Rb₂KYBr₆ (P2₁/c); r2SCAN+rVV10 shifted to the HSE06 gap; n∞: 1.70; optical dielectric constant: 2.88; n(589 nm): 1.73; long-wavelength birefringence: 0.006; birefringence Δn at 589 nm: 0.007; Abbe number: 34
RbYGeS₄ (P2₁/m); r2SCAN+rVV10 shifted to the HSE06 gap; n(589 nm) at 32° from c: 2.22; n (E ∥ b, λ = 589 nm): 2.27; 589 nm refractive index along an indicatrix axis inclined at 13° to a: 2.34
CsNaCoBr₄ (P2₁/m); r2SCAN+U+rVV10; volume: 32.5 Å³/atom
C₁₀H₁₆O₄ (P-1); r2SCAN+rVV10; computed rate of change of the minimum vertical gap with the natural logarithm of volume: -3.05 eV; B: 14.7 GPa
ScFeGa2 (Cmcm); r²SCAN; net magnetization: 0.55 μ_B/atom
NaCrHfO₄ (Imma); r2SCAN+U shifted to the HSE06 gap; n∞: 1.91; optical dielectric constant: 3.65; n(589 nm): 1.95; long-wavelength birefringence: 0.016; birefringence Δn at 589 nm: 0.016; Abbe number: 37
Zr2CoCu (Amm2); r²SCAN; largest sphere-integrated spin magnetic moment: 1.12 Bohr magnetons
YNi₂Ga₂B (P4/mmm); r²SCAN; ΔEf: -0.52 eV per atom
Pd5AgAs (P4/mmm); r²SCAN; optical dielectric constant (real part, 633 nm): -2.2; imaginary relative permittivity (2nk) at 633 nm: 18
Rb₃NaU₂Se₆ (C2/m); r2SCAN+rVV10; degree of spin polarization of the current: 100 %
Ga₈Al (P-1); r²SCAN; stiffness matrix element C45: -5.2 GPa; stiffness matrix element C46: -4.6 GPa; stiffness matrix element C56: 2.9 GPa
Y₃Au₂In₃ (P-62m); r²SCAN; volume: 24.3 Å³/atom